amorphous oxide of In and Zn in the atomic ratio 1:2, Zn atom (neighbours O at 1.86, 1.88 and 1.93 Å; nearest metal Zn at 2.86 Å; 2.34 Å from the defect) at an O vacancy (charge +2; the missing O was bonded to 2 In and 2 Zn; nearest metals Zn at 2.1 Å, Zn at 2.3 Å, In at 2.4 Å, In at 2.4 Å and Zn at 2.8 Å)
functional: r2SCAN ΔSCF
remark: not checked against measurements; a learned potential made the glass; includes a lasting rearrangement of the glass; without the cell's charged background, about 0.2 eV higher per unit of positive charge
core-electron binding energy shift ΔCEBE of Zn 2p from the Zn mean in the defect-free film: 0.80 eV